| crystal | space group | method | result |
|---|---|---|---|
| Ag2NpI8 | C2/m | r2SCAN+rVV10 | in-plane m_e* 17 mₑ; m*_DOS (electrons) 8.1 mₑ; effective density of states at the conduction band edge at 300 K 5.7e+20 per cm³; CB1–CB2 separation within the CBM spin channel 0.04 eV; effective hole mass 2.1 mₑ; hole effective mass parallel to the layers 2.5 mₑ |
| Zn2P2S6 | P-1 | r2SCAN+rVV10 | in-plane m_e* 0.67 mₑ; m*_DOS (electrons) 1.6 mₑ; effective density of states at the conduction band edge at 300 K 4.9e+19 per cm³; energy distance from the lowest conduction band to the next 0.06 eV; effective hole mass 1.1 mₑ; hole effective mass parallel to the layers 1.1 mₑ |